Calculated properties

Crystal, Functional, Remark, Mean Born effective charge (BEC) on germanium atoms [e], Mean Born effective charge (BEC) on antimony atoms [e], Mean Born effective charge (BEC) on selenium atoms [e]
amorphous Sb12Ge7Se81, r2SCAN+rVV10, a learned potential made the glass, 2.40, 2.92, -0.64